Crystal, Case, Theory, Remark, Adsorption energy (negative values indicate binding) [eV]
Ni(acac)2 adsorbed on Ni/Si-terminated NiSi(111) precovered with 3.9 I per nm², "1.54 nm² cell, acac: acetylacetonate", r2SCAN+rVV10//rev-vdW-DF2, the same calculation in rev-vdW-DF2 missed its lab check on clean surfaces, -2.34